## tetragonal Al1 Mn2 Si1 (No. 139), (312) face
r2SCAN results
surface energy: 1.6 J m-2

## monoclinic La2 Mg1 O6 Ti1 (No. 14), (010) face
r2SCAN results
surface energy: 1.3 J m-2

## hexagonal Rb2 Te1 (No. 194), (11$\bar{2}$4) face
r2SCAN results
surface energy: 0.2 J m-2

## rhombohedral Hf6 In1 N1 (No. 148), (21$\bar{3}$1) face
r2SCAN results
surface energy: 1.9 J m-2

## orthorhombic Al1 In1 N2 (No. 26), (010) face
r2SCAN results
surface energy: 1.7 J m-2

## Sc3MgRu2 (P4/mmm), (001) surface
r2SCAN results
surface energy: 0.8 J m-2

## Rb2Pb2O3 (I213), (301) surface
r2SCAN results
remark: may be polar
surface energy: 0.5 J m-2

## orthorhombic Pt$_{3}$Si, (031) face
r2SCAN results
surface energy: 1.6 J m-2

## alpha-MnMoO$_{4}$, (110) face
r2SCAN results
surface energy: 0.3 J m-2

## orthorhombic Ca1 Mo1 O3 (No. 62), (010) face
r2SCAN results
surface energy: 1.3 J m-2

## tetragonal Ge2 Os2 Th1 (No. 139), (103) face
r2SCAN results
surface energy: 1.5 J m-2

## cubic Ni2 Si1 Zn3 (No. 227), (331) face, treated as non-magnetic
r2SCAN results
surface energy: 1.6 J m-2

## cubic Pa1 Pd2 Sn1 (No. 225), (211) face
r2SCAN results
surface energy: 1.3 J m-2

## Zr5S2 (C2/c), (111) surface
r2SCAN results
surface energy: 1.5 J m-2

## rhombohedral Mo1 W7 (No. 166), (0001) face
r2SCAN results
surface energy: 3.7 J m-2

## monoclinic Ge1 O6 Si2 (No. 15), (11$\bar{1}$) face
r2SCAN results
surface energy: 0.7 J m-2